First-principles data

formula  symmetry  system  observed  theory  remark  result
hexagonal Mn3Si  No. 194  parallel spins  Mn3Si (DO3, Fm-3m): ordered moment 0.19 μB (for Mn, A,C site)  HSE  -  electronic density of states near the Fermi level (within about 0.2 eV) 0.291 states/eV per atom; spin polarisation near the Fermi level -5.42 %; maximum atom-resolved spin moment 3.204 Bohr magnetons
trigonal Ca3Al3Sn2NbO14  No. 150  -  -  revTPSS  -  computed E_gap 3.0 eV
monoclinic Pb8S5SeTe2  No. 10  [001] axis strained uniaxially by +1.5%  -  HSE  -  computed E_gap 0.6 eV
C13H6S12  P-1  at 0.5 GPa  -  HSE12  -  electron effective mass m* 2.87 m0
hexagonal Ni5Si  No. 189  -  -  GGA-PBEsol  -  electronic density of states near the Fermi level (within about 0.2 eV) 1.246 states/eV per atom
orthorhombic CaH2F4  No. 70  -  -  GGA-PBEsol  -  compression modulus 59 GPa
RuNi2Pt2Pd  P4/mmm  -  -  HSE  doubtful: it includes the strain energy of another functional's geometry  relative energy E_rel (reference: I-4m2 ordering) -22.02 meV per atom
BaSr3Cd4Bi4S2  Amm2  at 6 GPa  -  PET-OMAD-S (machine-learned potential)  -  mean atomic volume 28 Å³ per atom
HT-CuCN  R3m  on the lattice of AgCN  -  HSE06+D3  doubtful: it relaxed to a cell whose proportions differ from the given one's by over 8%  c13 -6.32 GPa; c33 126.3 GPa; c44 12.09 GPa; Poisson's ratio νH in the Hill approximation 0.072
tetragonal In2GaAlSe4  No. 82  -  -  GGA-PBEsol  -  hole conductivity effective mass (directional harmonic mean) 0.520 m0
β-PbO  No. 57  [001] axis strained uniaxially by -1.6%  unstrained PbO (massicot, Pbcm): refractive index 2.61 (at 589 nm)  HSE06+BSE  -  n at 589 nm including e–h interaction 2.846
monoclinic Ca4Mg2As2BiSb  No. 8  -  -  HSE  -  computed E_gap 1.6 eV
hexagonal Mn6NiBi2  No. 189  -1% (10-10) biaxial strain  -  r²SCAN  doubtful  spin polarisation near the Fermi level 21.97 %
tetragonal Pb3RuFe2O9  No. 123  -  -  GGA-PBEsol  -  net magnetization 0.5 Bohr magnetons per atom
trigonal Mg2Ti4CN  No. 164  [0001] axis strained uniaxially by -3%  -  r²SCAN  -  electronic density of states near the Fermi level (within about 0.2 eV) 0.593 states/eV per atom; E(ε) − E(0) 9.294 meV per atom; tension-positive uniaxial stress -6.574 GPa
monoclinic Cu3RuF7  No. 8  -  -  GGA-PBEsol  -  electronic density of states near the Fermi level (within about 0.4 eV) 0.677 states/eV per atom; spin polarisation near the Fermi level -65.65 %; Voigt–Reuss–Hill shear modulus 13.40 GPa; VRH-averaged elastic modulus E 37.04 GPa; maximum atom-resolved spin moment 0.659 Bohr magnetons; Poisson's ratio νH in the Hill approximation 0.382
C34H26  P-1  at 1 GPa  -  rVV10  -  longest H–neighbour distance in the first coordination sphere 1.093 Å; volume change -6.345 %
rhombohedral Pt3Cu2  No. 166  -  -  PET-OMAD-S (machine-learned potential)  -  compression modulus 220 GPa
cubic IrTi7  No. 225  -  -  r²SCAN  -  heat of formation -0.1 eV per atom
orthorhombic CTe2  No. 64  -  -  r2SCAN+D3(BJ)  -  computed E_gap 0.7 eV
CrFe2Al  F-43m  -  -  GGA-PBEsol  doubtful  mean atomic volume 12 Å³ per atom
Rh2B3  P63/mmc  -  -  PBEsol+DMFT  -  maximum PM-phase persistent d-shell moment 0.052 Bohr magnetons; maximum instantaneous local moment of a d shell 1.293 Bohr magnetons; mass enhancement m*/m 1.053
rhombohedral Re3VS4Te4  No. 160  -  -  MS0  doubtful: it includes the strain energy of another functional's geometry  heat of formation -0.4 eV per atom
orthorhombic Ti6MnCo  No. 65  -  -  BEEF-vdW  doubtful: it includes the strain energy of another functional's geometry  relative energy E_rel (reference: I4/mmm ordering) -6.570 meV per atom
MgSnB4  P6/mmm  -  -  GGA-PBEsol  -  heat of formation 0.2 eV per atom
tetragonal Rb2SeCl4Br2  No. 139  -  -  optPBE-vdW  -  electron effective mass m* 0.56 m0
Zr4HfSiN2  P-6m2  -  -  r2SCAN+SOC  -  electronic density of states near the Fermi level (within about 0.2 eV) 0.564 states/eV per atom
hexagonal SeS2  No. 194  -  -  TASK  -  computed lowest direct band-gap energy E_dir 0.916 eV
cubic V4SiSe8  No. 216  -  -  SevenNet-0 (machine-learned potential)  -  mean atomic volume 20 Å³ per atom
Mg2V2O7  P-1  -  -  r2SCAN+D3(BJ)  doubtful  electron effective mass m* 4.34 m0
monoclinic Sr3IrC3P2N  No. 6  -  -  AM05  -  computed lowest direct band-gap energy E_dir 0.580 eV
tetragonal Ta8Co2AlGa  No. 89  -2% (001) biaxial strain  -  PET-OMat-S (machine-learned potential)  -  mean atomic volume 16 Å³ per atom